First-principles data

At the DFT-HSE06 level, a neutral vacancy on the palladium sublattice (V(Pd)) (site 3 of 3) in Pd7B3 (space group P6_3mc) (40-atom supercell) shows an electronic DOS in a window of about ±0.4 eV centered on the Fermi energy of 0.264 states/eV per atom.